First-principles data

Cs3SbSe4 [Pnma] by r²SCAN+rVV10 -> electron DOS effective mass 0.71 m0, effective DOS N_c (T = 300 K) 1.5e+19 cm⁻³, gap to the next-higher conduction band 0.18 eV, hole effective mass 8.3 m0, hole DOS mass m_dh 5.7 m0, N_V (300 K) 3.4e+20 cm⁻³